{"compound": "BaHfAs2O8", "space_group": "P-3", "system": "Ge substituting for As, 1 in 6", "method": "PBEsol", "calculated widest gap near the Fermi level [eV]": 3.850, "calculated gap between filled and empty levels [eV]": 0.000}
{"compound": "KLiSO₄", "space_group": "P6₃", "method": "HSE06", "calculated widest gap near the Fermi level [eV]": 7.194, "calculated gap between filled and empty levels [eV]": 7.194}
{"compound": "Hf3ZrS2Se6", "space_group": "Cm", "method": "rVV10", "remark": "doubtful: it relaxed to a cell whose proportions differ from the given one's by over 8%", "calculated widest gap near the Fermi level [eV]": 0.426, "calculated gap between filled and empty levels [eV]": 0.426}
{"compound": "InGa2AlAs4", "space_group": "I-42m", "method": "MGGAC", "calculated widest gap near the Fermi level [eV]": 1.926, "calculated gap between filled and empty levels [eV]": 1.926}